DFT-PBEsol predicts that MgIn2 (space group I4/mmm) (+1.5% uniaxial strain along [110]) has a V/N of 24 Å3/atom.
SOGGA11 predicts that tetragonal Nb₅MoSn₂ (space group P4̄m2) (-3% equibiaxial strain in (001)) has a V/N of 18 Å3/atom.
DFT-r2SCAN predicts that tetragonal In₉GaPb₂ (space group P4/mmm) (+1.5% equibiaxial strain in (010)) (remark: doubtful: the k-mesh, or the interpolation on it, may be too coarse) has an energy relative to the unstrained structure of 2.030 meV atom⁻¹ and a mean in-plane stress σ∥ (positive = tensile) of 0.654 GPa.
DFT-r2SCAN predicts that rhombohedral Mg₂CdHg₄Te₇ (space group R3m) has a V/N of 35 Å3/atom.
DFT (LDA) gives monoclinic In₂Ga₂ZnCuO₈ (space group Pm) (under uniaxial strain of +2% in the [010] direction) a calculated E_gap of 0.0 eV.
SevenNet-l3i5 (machine-learned potential) gives MnNi3Al2 (space group P-3m1) (remark: without LO-TO splitting) a highest-frequency Γ mode without LO–TO splitting of 307 cm^-1.
DFT-PBEsol gives ZrPd2Co (space group P4/mmm) a density of 10.30 g/cc, a mean NN distance of 2.723 Å, a unit cell dimension a of 3.851 Å, a length of lattice vector c of 3.948 Å and an average distance from the Zr site to its 12 nearest neighbors of 2.746 Å.
DFT-r2SCAN gives Zr2Cr2CN3 (space group Imm2) (remark: doubtful: it includes the strain energy of another functional's geometry) a ΔEf of -0.8 eV atom⁻¹.